DFT results

Crystal & Case & Functional & Remark & Result \\
\hline
wurtzite GaN with Ca on 8.33% of the cation sites and Si on 8.33% of the cation sites & (0001) film at -2% biaxial strain, one quasi-random Ga40Ca4Si4N48 cell & r2SCAN+rVV10 & - & cell volume normalized per cation site 22.48 Å^3; axial ratio 1.682; mean wurtzite internal parameter u 0.3715; σ$_{in}$-plane, mean (+ tensile, − compressive) -8.3 GPa \\
Sr-doped polar orthorhombic HfO$_2$ (Pca2₁) with Sr on 3.12% of cation sites and charge-compensating vacancies on 1.56% of O sites & Hf$_{31}$SrO$_{63}$ SQS supercell, one configuration, matched to the polar phase's (001) plane at +3% biaxial strain, own lowest-energy orientation & PBEsol & not checked against measurements & shortest pseudocubic lattice parameter 4.940 Å; length of the middle pseudocubic axis 5.174 Å; longest pseudocubic lattice parameter 5.397 Å \\